DFT results

compound	symmetry	system	functional	remark	result
trigonal Ni4Ag5Sn3	P3m1	-	vdW-DF2	doubtful: the average over energy may be far from the value at the Fermi level itself, and can even change the other way	average DOS within approximately ±0.4 eV of the Fermi level 0.694 states/eV per atom
trigonal Ti3Cr3Al2C4	P-3m1	-	PBEsol	-	average DOS within approximately ±0.4 eV of the Fermi level 0.615 states/eV per atom; spin polarization ratio near the Fermi energy 6.21 %; maximum atom-resolved spin moment 0.161 Bohr magnetons
tetragonal Li2FeTe2	P-4m2	spins alternating (110) planes	PBE	doubtful	average DOS within approximately ±0.4 eV of the Fermi level 0.573 states/eV per atom
orthorhombic MoCoB	Pnma	-	LAK	-	average DOS within approximately ±0.4 eV of the Fermi level 0.464 states/eV per atom
cubic SiGe	Fm-3m	-	PBE	doubtful	average DOS within approximately ±0.4 eV of the Fermi level 0.513 states/eV per atom
orthorhombic AuAgAl4	Cccm	on the lattice of AuCuAl4	PBE	-	average DOS within approximately ±0.4 eV of the Fermi level 0.322 states/eV per atom
WCrO6	P4/nmm	on the lattice of WMoO6	PBE	doubtful	average DOS within approximately ±0.4 eV of the Fermi level 0.168 states/eV per atom
hexagonal Rh5B4	P6_3/mmc	-0.5% uniaxial strain along [11-20]	PBEsol	doubtful	average DOS within approximately ±0.4 eV of the Fermi level 0.327 states/eV per atom